DFT results

Calculations on the 1L TiS3/Rh (111) interface with r²SCAN+rVV10 with HSE06 band edges (remark: the sheet didn't stay whole; this method failed a lab check: a barrier's change between two contacts, against spectra) yield a φBn of 0.202 eV and a φBp of 0.913 eV.